DFT results

PBE gives N substituting for S (next to 3 Cd and 1 Zn) in Cd3ZnSeS3 (space group Pmm2) (1 in 12) a length of lattice vector a of 4.114 angstrom, a unit cell dimension b of 8.168 angstrom, a c of 5.852 angstrom, a mean dopant–neighbour distance over the 4 closest atoms of 2.138 angstrom and a change in cell volume per atom of -2.965 %.
PBE predicts that Ni3Au2Ag3Sn4 (space group P2/m, no. 10) has a length of lattice vector a of 6.311 angstrom, a unit cell dimension b of 4.236 angstrom, a c of 8.433 angstrom, a theoretical density of 10.32 g/cm^3, a mean NN distance of 2.674 angstrom and a conventional unit-cell parameter β of 102.3 deg.